Calculated properties

With HSE06+D3(BJ), we obtain for a neutral S self-interstitial in Re1 S8 V1 W2 (Pmm2) (24-atom cell) (remark: doubtful: the cells may differ in a second way, such as a distortion that only some of them made, so their differences needn't come from the stated change) a calculated width of the largest electronic gap close to E<sub>F</sub> of 0.411 eV and a calculated HOMO-LUMO energy gap ΔE<sub>HL</sub> of 0.411 eV.

With HSE06 hybrid DFT, we obtain for BaCuAs (P213) a calculated width of the largest electronic gap close to E<sub>F</sub> of 1.443 eV and a calculated HOMO-LUMO energy gap ΔE<sub>HL</sub> of 1.443 eV.